Computed values

crystal; system; method; remark; result
Se in place of Ge or Si at the interface of Si0.75Ge0.25 on Si(001); 1.69×10¹⁴ per cm²; r²SCAN; the alloy is an ordered stand-in; "energy relative to the main interface site (in place of Si, in the interior of Si) 0.05 eV; energy relative to the main interface site (in place of Si, in the sixth atomic layer of Si) 0.05 eV; energy relative to the main interface site (in place of Si, in the third atomic layer of Si) 0.04 eV; energy relative to the main interface site (in place of Si, in the second atomic layer of Si) 0.04 eV; energy relative to the main interface site (in place of Si, in the first atomic layer of Si) 0.09 eV; energy relative to the main interface site (in place of Si, in the first atomic layer of Si0.75Ge0.25) 0.05 eV"
YGa on an AlGaN2(0001) substrate; -; r²SCAN; -; interface energy 0.50 J/m²
KNbO3/BaZr0.25Ge0.75O3 on KNbO3(001); -; a dielectric-dependent hybrid + SOC; -; "hole barrier from the first layer into the second -0.162 eV; calculated first layer's gap 2.889 eV; calculated second layer's gap 3.749 eV"
NbAs2(001)/Ag3PO4(110) interface; -; r2SCAN+rVV10; -; "shortest distance across 1.99 Å; interface dipole -1.01 eV"
Pd2Ge(11-21) contact to rhombohedral GeTe(11-20); -; r2SCAN+rVV10 with HSE06 band edges; this method failed a lab check: a barrier's change between two metals on one substrate; electron barrier 0.75 eV
O as an interstitial at the interface of C49-TiSi2(131) on Si(111); 1.3×10¹⁴ per cm²; r²SCAN; "another sort of site lies lower; an idealized interface; this method failed its lab check"; "electron barrier 0.64 eV; hole barrier 0.14 eV"
Pm-3m LaCd(110) on R-3m RbNdO2(10-14); -; r2SCAN+rVV10; -; "shortest distance across 2.27 Å; interface dipole 2.97 eV"
TiSi2(010) [Cmcm] contact to Ba3W2O9(01-12); -; r2SCAN+rVV10 with HSE06 band edges; this method failed a lab check: a barrier's change between two metals on one substrate; "electron barrier 0.46 eV; hole barrier 4.47 eV"
In0.9375Ga0.0625As0.875P0.125/In0.4375Ga0.5625As0.75P0.25 heterostructure on InP(001); -; HSE06 + SOC; -; "electron barrier from the first layer into the second 0.249 eV; hole barrier from the first layer into the second 0.091 eV; calculated first layer's gap 0.468 eV; calculated second layer's gap 0.808 eV"
AgTc/a-HfO2; -; r²SCAN; a learned potential made the glass; "work function of the parted electrode 4.124 eV; unrelaxed work of separation 0.693 J/m²"
Pd5B2 on a 4H-SiC(0001) substrate; -; r2SCAN with HSE06 band edges; this method failed its lab check; "electron barrier 1.48 eV; hole barrier 1.66 eV"
Lu2Ti2O7(100)/Ag2BaGeS4(001); -; r2SCAN+rVV10 with HSE06 band edges; -; "valence offset (film less substrate) -2.09 eV; conduction offset (film less substrate) 0.55 eV"
Zn in place of Ga at the interface of Ag(110) on GaAs(110); 0.73×10¹⁴ per cm²; r²SCAN; "an idealized interface; this method failed its lab check on Si and Ge"; shift of the electron barrier (doped less clean) 0.01 eV
Pm-3m AuZn(111) on Pmmn Cu3Al(100); -; r2SCAN+rVV10; -; "work of separation 2.44 J/m²; shortest distance across 2.56 Å; contact potential -0.33 eV"
Ti2AlN(0001) contact to Ba4As2O(101); -; r2SCAN+rVV10 with HSE06 band edges; this method failed a lab check: a barrier's change between two metals on one substrate; "electron barrier -0.18 eV; hole barrier 1.32 eV"
PdSn on an InGaP2(001) substrate; -; r²SCAN; -; interface energy 0.80 J/m²